Simulation summary

crystal & system & method & remark & mean ICOHP of the intact back bonds to La before the modification (surface O bonded to 1 H of the added atoms) [eV] & mean ICOHP of the intact back bonds to La after the modification (surface O bonded to 1 H of the added atoms) [eV] \\
\hline
a rearranged form of hydroxylated hexagonal La2O3(0001), with OH, after adsorbing 3.3 HCl per nm² & 1.20 nm² cell & r2SCAN+rVV10 & a rebuilt layer, which a real surface needn't reach; from a provisional projection & -3.35 & -2.33 \\